Calculated properties

RhBO3 in Cmcm
functional: DD-RSH-CAM with spin-orbit coupling
calculated excess of the least direct gap over the band gap by DD-RSH-CAM: 0.28 eV

Li2InAl in R-3m, (01-12) surface
functional: r2SCAN
surface energy: 0.6 J/m²